According to r²SCAN, NbZrCAs in #187 has a volume of 15.3 Å³ per atom.

According to r2SCAN+rVV10, Ba4Sr4Bi3SbTe2 in C2 has a volume of 38.9 Å³ per atom.

According to r²SCAN, AuCa2Si3 in #69 has a volume of 21.2 Å³ per atom.

At the r2SCAN+rVV10 level, Ti3Te2S4 in R-3m shows a volume of 21.8 Å³ per atom.